compound, system, functional, remark, result
transition state for diffusion of F into the N-terminated ε-TaN(10-11) surface, "4.8 F nm⁻² adsorbed layer with 4 atoms per cell, most weakly bound atom, between its lowest-energy site at depth 0 to 2.15 Å and that at depth 2.15 to 4.3 Å, other atoms of the layer left on the surface", rev-vdW-DF2, the saddle leads to a state with a displaced host atom, signed vertical distance of F above the clean slab's top atoms -2.88 Å; F–Ta nearest-neighbour distance 2.01 Å; F–N nearest-neighbour distance 2.25 Å; d(F–F) to the nearest other atom of the adlayer 4.71 Å; net Bader charge of F -0.79 e
transition-state structure for F diffusing into RuAl(110) (Al/Ru termination), "5.3 fluorine adatoms per square nanometer (4 per cell), all left on the surface but the most weakly bound, which is between its best surface site and its best buried site no deeper than 2.15 Å", rev-vdW-DF2, -, signed vertical distance of F above the clean slab's top atoms -1.21 Å; F–Al nearest-neighbour distance 1.84 Å; F–Ru nearest-neighbour distance 2.18 Å; d(F–F) to the nearest other atom of the adlayer 4.88 Å; net Bader charge of F -0.95 e